{"compound": "cubic SbRh3", "space_group": "Pm-3m", "method": "HSE06 hybrid DFT", "remark": "without LO-TO splitting", "maximum zone-center phonon frequency (no LO-TO splitting) [cm^-1]": 244}
{"compound": "rhombohedral CdScS2", "space_group": "R-3m", "system": "lattice parameters set to MgScS2 values", "method": "HSE06 hybrid DFT", "remark": "without LO-TO splitting", "maximum zone-center phonon frequency (no LO-TO splitting) [cm^-1]": 333}
{"compound": "hexagonal ZrWS4", "space_group": "P-6m2", "method": "HSE06+D3(BJ)", "remark": "without LO-TO splitting", "maximum zone-center phonon frequency (no LO-TO splitting) [cm^-1]": 433}
{"compound": "monoclinic Sc6As2PSe3", "space_group": "C2/m", "system": "+2.4% strain along the [100] axis, no transverse cell relaxation", "method": "PET-OMat-S (machine-learned potential)", "remark": "without LO-TO splitting", "maximum zone-center phonon frequency (no LO-TO splitting) [cm^-1]": 289}